a search for surface states (r2SCAN+rVV10) run on Nd₃AsSe₃ in R3c, #161 (remark: may differ on a face or cut of like energy; 4f levels left out) finished: calculated total in-gap energy width of surface states = 0.01 eV, calculated intrusion of filled surface bands into the bulk gap = 0.01 eV, calculated in-gap extent of unoccupied surface states below the bulk CBM = 0.00 eV
r2SCAN run on Ca4Al6O12S in I-43m finished: G-modulus = 31 GPa, elastic modulus = 85 GPa
the study of adsorption in HSE06+D4 (starting from r2SCAN's structures) run on (001) V₃SnPb₂SrTlO₁₂ surface in P-1, #2, slab: large finished: energy of adsorption of OH from the D4-corrected HSE06 hybrid functional = 1.30 eV
r2SCAN run on Sc₅Sr₂O₉ in C2/m, #12 finished: ΔE_f = -3.57 eV atom⁻¹
r2SCAN run on Sc₂YCaSiAs in P4/nmm, #129 finished: average volume per atom = 23.3 Å³/atom
r2SCAN run on Al₇Ag₁₆GdB₈O₃₂ in I-4, #82 finished: G-modulus = 35 GPa, elastic modulus = 98 GPa
r2SCAN+rVV10 run on CdGa4 in I4/m finished: average volume per atom = 18.4 Å³/atom
r2SCAN run on MoWTa in P4/nmm, #129 finished: total magnetic moment per atom = 0.00 μB per atom
r2SCAN run on NiCu3Al4 in R-3m finished: calculated energy gap = 0.00 eV
r2SCAN+rVV10 run on (011) HfAgCsTe₂S surface in P2₁/m, #11 finished: surface energy per unit area = 0.48 J/m²
r2SCAN run on Sc15Hf6Hg4Cd2B36 in C2/m, (001) surface finished: electron work function = 4.31 eV
PBEsol run on In₂Ir₂Lu₃Dy₅ in F-43m, #216 finished: average volume per atom = 24.8 Å³/atom
r2SCAN run on Ni2Pd4Cu3In3 in P4/mmm, (001) surface finished: electron work function = 3.92 eV
r2SCAN+U+rVV10 run on Rb2TiF6 in P-3m1, (10-12) surface finished: surface energy per unit area = 0.31 J/m²
r2SCAN run on Sc₂Sr₃Li₂O₅Te₂ in I4/mmm, #139 finished: G-modulus = 47 GPa, elastic modulus = 116 GPa
r2SCAN+rVV10 run on Sb₂SeBr₄ in P1, #1 finished: calculated energy gap = 2.24 eV